Computed values

beta-platinum(IV) oxide, +2.4% (001) biaxial strain, out-of-plane dimension fixed by HSE06@PBE → calculated direct gap Eg,dir 1.605 eV
TiSiC2 [P63mc, #186] by r2SCAN → calculated direct gap Eg,dir 1.473 eV
Mg2Zn2SeTe3 [Fmm2] by GLLB-SC → calculated direct gap Eg,dir 2.635 eV
In2Ga2Se3Te [P3m1, #156] by MS2 → calculated direct gap Eg,dir 0.183 eV
ordered W0.75Mo0.25O3 [I4mm, #107], pressurized to 3 GPa by PBEsol → calculated direct gap Eg,dir 0.356 eV
TiSi2O6 [C2, #5], under uniaxial strain of +1% in the [010] direction by B3LYP → calculated direct gap Eg,dir 6.451 eV
rhombohedral CsGeCl3 [R3m], +1.5% uniaxial strain along [1-100], other dimensions held by HSE06@PBE → calculated direct gap Eg,dir 2.876 eV
ordered GeSe0.5Te0.5 [Cm, #8], under +2.4% shear between [100] and [010] by SCAN (remark: doubtful: a label or description may not fit the structure that was computed) → calculated direct gap Eg,dir 0.678 eV